{"formula": "low-density amorphous InGaZnO4 (5.53 g/cm³)", "case": "O atom (bonded to 1 In, 1 Ga and 1 Zn; 2.75 Å from the defect) at interstitial H (charge +1; as a hydroxyl; nearest metals In at 2.6 Å, Ga at 2.6 Å, In at 3.0 Å, Ga at 3.0 Å and Zn at 3.5 Å)", "xc": "HSE06 on r²SCAN geometries", "remark": "such values missed their lab check; a learned potential made the glass; includes a lasting rearrangement of the glass", "quadrupole coupling C_Q of ¹⁷O [MHz]": 5.19}